[DFT-r2SCAN] diffusion of the pair of substitutional Sn and a vacancy on Al sites along the Σ5 (310)[001] symmetric tilt grain boundary in θ-CuAl2 (remark: not checked against measurements): energy change on moving the defect from bulk CuAl2 to the boundary (negative if energetically favourable) = -1.09 eV